{"formula": "ordered In0.5Al0.5N", "sg": "P3m1", "xc": "GGA-PBE", "hole mass (harmonic mean over directions) [m_e]": 0.389}
{"formula": "SnSiC2", "sg": "P3m1", "case": "-1.2% biaxial strain in the (0001) plane", "xc": "RPBE", "hole mass (harmonic mean over directions) [m_e]": 0.467}
{"formula": "LiCaHSiO4", "sg": "P2_1", "xc": "PBE+D3(BJ)", "hole mass (harmonic mean over directions) [m_e]": 1.606}
{"formula": "wurtzite GaP", "sg": "P63mc", "measured": "GaP (F-43m): hole mass = 0.5 m_e (298 K)", "xc": "AM05", "hole mass (harmonic mean over directions) [m_e]": 0.249}
{"formula": "Cu2ZnHfS4", "sg": "I-4", "case": "under uniaxial strain of -1% in the [110] direction", "xc": "GGA-PBEsol", "remark": "doubtful", "hole mass (harmonic mean over directions) [m_e]": 0.768}
{"formula": "Sc2HfGeO7", "sg": "Cmc2_1", "xc": "GGA-PBE", "remark": "doubtful", "hole mass (harmonic mean over directions) [m_e]": 2.084}
{"formula": "ZrSiC2", "sg": "P63mc", "xc": "TPSS", "hole mass (harmonic mean over directions) [m_e]": 0.244}
{"formula": "Sc3InYN5", "sg": "R3m", "xc": "GGA-PBE", "hole mass (harmonic mean over directions) [m_e]": 0.412}
{"formula": "Al3As2Sb", "sg": "P3m1", "xc": "vdW-DF-cx", "hole mass (harmonic mean over directions) [m_e]": 0.225, "shear modulus (Hill average) [GPa]": 34.78, "Young's modulus (Hill average) [GPa]": 88.07, "elastic constant C11 [GPa]": 115.8, "elastic constant C12 [GPa]": 39.02}
{"formula": "SrGe2SiS5", "sg": "Cm", "xc": "GGA-PBE", "hole mass (harmonic mean over directions) [m_e]": 0.699}
{"formula": "CsPbI3", "sg": "Pm-3m", "case": "at 2 GPa", "xc": "GGA-PBE", "hole mass (harmonic mean over directions) [m_e]": 0.102, "shear modulus (Hill average) [GPa]": 8.71, "Young's modulus (Hill average) [GPa]": 23.26, "elastic constant C11 [GPa]": 54.95, "elastic constant C12 [GPa]": 7.82}
{"formula": "SnGeSeTe", "sg": "R3m", "case": "+0.5% (11-20) biaxial strain", "xc": "GGA-PBE", "remark": "doubtful", "hole mass (harmonic mean over directions) [m_e]": 0.157}
{"formula": "ordered W0.5Mo0.5Se2", "case": "2D form, in-plane εxx = εyy = +1%", "xc": "r²SCAN", "hole mass (harmonic mean over directions) [m_e]": 0.491, "energy relative to the unstrained cell [meV/atom]": 2.739, "mean in-plane stress, positive in tension [N/m]": 1.444}
{"formula": "Ba2SrHf3O9", "sg": "P4/mmm", "xc": "GGA-PBE", "remark": "doubtful", "hole mass (harmonic mean over directions) [m_e]": 1.392}
{"formula": "3C-silicon carbide", "case": "-1.5% (111) biaxial strain", "measured": "unstrained SiC (3C, F-43m): hole mass = 0.45 m_e", "xc": "GFN1-xTB (tight binding)", "hole mass (harmonic mean over directions) [m_e]": 0.741, "energy relative to the unstrained cell [meV/atom]": 8.005, "mean in-plane stress, positive in tension [GPa]": -7.763}
{"formula": "LuInGa2O6", "sg": "R3", "case": "-1.6% (0001) biaxial strain", "xc": "PBEsol+D3", "remark": "doubtful", "hole mass (harmonic mean over directions) [m_e]": 2.190}
{"formula": "PbGeSi2O8", "sg": "P3", "xc": "revTPSS", "hole mass (harmonic mean over directions) [m_e]": 3.022}
{"formula": "ordered W0.5Mo0.5O3", "sg": "Cmm2", "case": "under uniaxial strain of +3% in the [001] direction", "xc": "GGA-PBEsol", "remark": "doubtful", "hole mass (harmonic mean over directions) [m_e]": 1.480}
{"formula": "cubic silver tantalate", "xc": "GGA-PBE", "hole mass (harmonic mean over directions) [m_e]": 1.666}
{"formula": "YInGa2O6", "sg": "P-3m1", "case": "+1.5% biaxial strain in the (0001) plane", "xc": "DFT-LDA", "hole mass (harmonic mean over directions) [m_e]": 1.910}
{"formula": "MnZnS2", "sg": "Cm", "xc": "r2SCAN+rVV10", "remark": "doubtful", "hole mass (harmonic mean over directions) [m_e]": 0.794}
{"formula": "ScGa2AlN4", "sg": "Cm", "xc": "GGA-PBE", "hole mass (harmonic mean over directions) [m_e]": 0.426, "energy relative to the P4mm order [meV/atom]": -13.37}
{"formula": "ordered Sn0.5Si0.5O2", "sg": "Pc", "case": "-1% (001) biaxial strain", "xc": "r²SCAN", "remark": "doubtful", "hole mass (harmonic mean over directions) [m_e]": 4.875}
{"formula": "Cu2ZnZrS4", "sg": "I-42m", "xc": "DFT-LDA", "remark": "doubtful", "hole mass (harmonic mean over directions) [m_e]": 2.082}